Computed values

r²SCAN predicts that cubic YBa2AsO6 (Fm-3m, #225) has a minimum optical phonon frequency ω_min at the Γ point (imaginary modes negative) of 122.3 1/cm, a mean κ_lat (T = 300 K) of 8.772 W/m·K and a directionally averaged lattice thermal conductivity at 300 K without isotope scattering of 8.807 W/m·K.

r²SCAN predicts that LuMoN3 (Ama2) has a volume per atom of 14 Å3/atom.

PBEsol gives BaSn3O4 (P-62c) an incompressibility of 41 GPa.

PET-OMat-S (machine-learned potential) gives CaIr2SiP (I4mm) a GH of 91.86 GPa, a Hill Young's modulus EH of 228.4 GPa, an elastic stiffness coefficient c11 of 291.9 GPa, an elastic stiffness coefficient c12 of 118.7 GPa, an elastic stiffness coefficient c13 of 72.43 GPa and an elastic stiffness coefficient c33 of 238.6 GPa.

HSE06 predicts that LuRhPtAu (Pmmm) has a transverse wave speed cT in a polycrystalline solid of 2.151 km/s and a Debye temperature from elastic constants of 278.9 K.

AM05 predicts that SrIrCoSi2 (I-4m2) has a formation enthalpy of -0.7 eV atom⁻¹.

HSE06 predicts that Hg2MnZnS2Se2 (Cm) (remark: not the ground state) has a maximum local spin moment of 4.526 Bohr magnetons and a formation energy referenced to the Cm phases of HgZnSSe and HgMnSSe of -5.247 meV/atom.

LDA predicts that Mg2PbS3 (P-3m1) has a hole effective mass (harmonic mean over directions) of 0.381 mₑ.

MACE-MPA-0 (machine-learned potential) predicts that cubic CuIrSc2 (Fm-3m, #225) ((110) plane strained biaxially by +2.4%) has a volume per atom of 17 Å3/atom.

r²SCAN gives trigonal ZrTa2Si3C6 (P3m1, #156) a volume per atom of 13 Å3/atom.

HSE06 gives SrPt3Ag2 (P6/mmm) a calculated energy gap of 0.0 eV.

PBEsol predicts that monoclinic NiCu2Ir2 (C2/m, #12) (remark: doubtful: it relaxed to a cell whose proportions differ from the given one's by over 8%) has a minimum optical phonon frequency ω_min at the Γ point (imaginary modes negative) of 70.51 1/cm.